Calculated properties

VMo (P4/mmm, tetragonal), (3+3) SL by DFT-r2SCAN => mass density 8.460 g/cc, average distance from each atom to its closest neighbor 2.644 Å, lattice parameter a 3.079 Å, unit-cell edge length c 9.123 Å, mean nearest-neighbour (NN) distance of molybdenum for a coordination number of 8 2.679 Å, mean nearest-neighbour (NN) distance of vanadium for a coordination number of 8 2.633 Å
SrPtO$_{3}$ (Imma, orthorhombic) by evGW@r2SCAN => calculated minimum direct energy gap 1.340 eV
Ni$_{2}$In$_{3}$ (P$\bar{3}$m1, trigonal), (11$\bar{2}$0) biaxial strain, ε$_{∥}$ = +2%, ε$_{⊥}$ = 0 by DFT-r2SCAN => min. optical phonon freq. at Γ (imag. as negative) 102.4 1/cm
Li$_{4}$RaSb$_{2}$ (R$\bar{3}$m, rhombohedral), -1% isotropic strain within the (0001) plane by DFT-HSE06 => calculated minimum direct energy gap 1.423 eV, E(ε) − E(0) 1.292 meV per atom, mean biaxial stress (tension positive) -0.834 GPa
Ca2Al4Se3S5 (P1) by PET-OMAD-S (machine-learned potential) => formation energy from the elements -1.33 eV per atom
NiAs-type ScTe, +3% strain along the [11$\bar{2}$0] axis, no transverse cell relaxation by r2SCAN+SOC => electronic DOS in a window of about ±0.2 eV centered on the Fermi energy 0.813 states/eV per atom, E(ε) − E(0) 6.878 meV per atom, uniaxial stress σ (positive in tension) 2.603 GPa
Pb$_{2}$GeSe$_{2}$Te (P3m1, trigonal), same cell size and shape as Pb$_{2}$SnSe$_{2}$Te by DFT-r2SCAN => min. optical phonon freq. at Γ (imag. as negative) 24.80 1/cm
SrPbSb2O4Cl2 (Amm2) by TM => average electron effective mass 0.57 m0